compound; symmetry; functional; result
Mn-Fe-Ga compound Mn2FeGa; #225; SOGGA; "DOS within ~0.2 eV of EF 0.924 states/eV per atom; mean Fermi speed 1.532 10⁵ m/s; spin polarisation near the Fermi level 54.57 %; maximum local spin moment 2.582 μB"
Pd-Au-Cu compound PdAu5Cu4; #65; EAM (force field); volume 15 Å^3/atom